Calculated properties

When a 2D sheet of YBi3O4Cl4 is calculated with HSE06@PBE (remark: doubtful), the EA is 3.66 eV.

We ran SCAN on a sheet of Janus SnSSe [P3m1] (2 layers) (remark: doubtful) and found that its EA is 5.62 eV.

We ran hybrid DFT (HSE06) on the (001) surface of Mg2ZnO3 [Immm] (18.1 Å film) and found that its EA is 2.58 eV.

When a (11-20) slab of ordered Ga0.5Al0.5P [R3m] (film 5.8 angstroms in thickness) is calculated with HSE06@PBE, the EA is 4.89 eV.

We ran DFT (PBE) on a (110) slab of B3 aluminium phosphide (film 7.7 angstroms in thickness) and found that its EA is 4.39 eV.

We ran DFT (PBEsol) on a (100) slab of BaAl2Te4 [I422] (film 4.2 angstroms in thickness) and found that its EA is 3.22 eV.

We ran HSE06@PBE on a (010) slab of ordered In0.5Al0.5N [Pmc21] (film 11.5 angstroms in thickness) and found that its EA is 3.91 eV.

We ran DFT (r2SCAN) on a (010) slab of TiGeO4 [Cmmm] (film 12.9 angstroms in thickness) and found that its EA is 6.37 eV.

When a 2D sheet of zinc(II) selenide (ZnSe) [P4/nmm] (1L nanosheet) is calculated with PBE+D3, the EA is 3.49 eV. Experimentally, ZnSe (cubic, F-43m) has an electron affinity of 4.09 eV.

We ran DFT (PBEsol) on a (11-20) thin film of ordered InP0.5Sb0.5 (~9 Å slab cut parallel to the {110} planes of the cubic parent structure) and found that its EA is 3.93 eV.

When a 2D sheet of bismuth trisulfide (Bi2S3) [R-3m] (thickness of 3 layers) is calculated with rev-vdW-DF2, the EA is 5.57 eV.

We ran r2SCAN+rVV10 on a 2D sheet of HfPtS4 [P2/m] (1L nanosheet) (remark: doubtful: the cell's symmetry or starting geometry may have kept it from a lower structure) and found that its EA is 5.25 eV.

We ran DFT (PBE) on a (010) slab of Al3P2As [Imm2] (film 11.8 angstroms in thickness) and found that its EA is 4.40 eV.

We ran DFT (LDA) on a (001) slab of orthorhombic calcium fluoride (film 7.0 angstroms in thickness) and found that its EA is 1.61 eV.

We ran HSE03 on a 2D sheet of alpha-platinum(IV) oxide [P-3m1] (thickness of 4 layers) and found that its EA is 5.32 eV.

We ran revPBE+D3(BJ) on the (0001) surface of β-Ge3N4 [P63/m] (7.7 Å film) and found that its EA is 5.01 eV.

When a (100) slab of erbium tantalate (ErTaO4) [I-4m2] (film 4.0 angstroms in thickness) is calculated with DFT (PBEsol), the EA is 5.60 eV.

We ran PBE0@PBE on the (0001) surface of α-quartz GeO2 [P3121] (9.6 Å film) and found that its EA is 3.98 eV.

We ran DFT (PBEsol) on a (11-20) slab of Zn2PI [R3m] (film 4.0 angstroms in thickness) and found that its EA is 3.28 eV.

When the (100) surface of Al3N2As [Imm2] (9.9 Å film) is calculated with DFT (PBEsol), the EA is 3.93 eV.

When a (0001) slab of hexagonal diamond tin [P63/mmc] (H-capped slab of thickness 3.8 Å) is calculated with DFT (LDA), the EA is 4.29 eV.

When a (100) slab of BaSeS3 [P21/m] (film 16.3 angstroms in thickness) is calculated with HSE06@PBE, the EA is 3.33 eV.

We ran r2SCAN+rVV10 on a sheet of BiSbSe3 [R3m] (1 layer) (remark: doubtful) and found that its EA is 4.87 eV.

We ran HSE06@PBE on a 2D sheet of ordered W0.5Mo0.5O3 [Pm] (thickness of 2 layers) (remark: doubtful) and found that its EA is 7.73 eV.